Calculated properties

Within r2SCAN+rVV10, ZnO-SnO2-In2O3 glass (23.8 mol% SnO2 and 8.1 mol% In2O3, balance ZnO) (remark: a learned potential made the glass) is found to have a mean Born charge (In) of 3.20 e, a mean Born charge (O) of -2.08 e, a mean Born charge (Sn) of 3.92 e and a mean Born charge (Zn) of 2.14 e.
Within r2SCAN+rVV10, amorphous Si57Al38B5 oxide (remark: a learned potential made the glass) is found to have a mean Born charge (Al) of 2.66 e, a mean Born charge (B) of 2.18 e, a mean Born charge (O) of -1.64 e and a mean Born charge (Si) of 3.17 e.